DFT results

DFT-r2SCAN run on L12 Pt3Fe, P = 2.5 GPa (remark: not the ground state) finished: magnetization M = 1.17 μB per atom; vs measured: Pt3Fe (disordered, Fm-3m) at ambient pressure: saturation moment per atom 1 μB (disordered by plastic deformation, 24.9 at.% Fe)
DFT-PBEsol run on NiCoFe2B4 in No. 38, +1% equibiaxial strain in (010) finished: magnetization M = 0.14 μB per atom
DFT (LDA) run on Mn3Se4 in No. 227, cell parameters taken from Ni3Se4 finished: magnetization M = 1.22 μB per atom
rev-vdW-DF2 run on Cr2NbSe5S in No. 8, under uniaxial strain of +1% in the [010] direction, other dimensions fixed finished: magnetization M = 0.55 μB per atom
mTASK run on RuMn2C6N6 in No. 162 finished: magnetization M = 0.00 μB per atom
AM05 run on Cu2EuSi2 in No. 139, P = 16 GPa finished: magnetization M = 1.32 μB per atom
DFT-r2SCAN run on Ba2Mn3O5 in Immm finished: magnetization M = 1.35 μB per atom
DFT-r2SCAN run on Fe2Pd5 in C2/c, -2.4% uniaxial strain along [010] finished: magnetization M = 1.17 μB per atom
AM05 run on Pd4MnW in No. 123 (remark: not the ground state) finished: magnetization M = 0.74 μB per atom
DFT-r2SCAN run on NiCoMn2 in No. 65 finished: magnetization M = 2.31 μB per atom
DFT-PBEsol run on GdC2 in C2/m finished: magnetization M = 2.32 μB per atom
PBEsol+U run on MnMgRb2F6 in No. 123, +0.5% equibiaxial strain in (001) (remark: not the ground state) finished: magnetization M = 0.50 μB per atom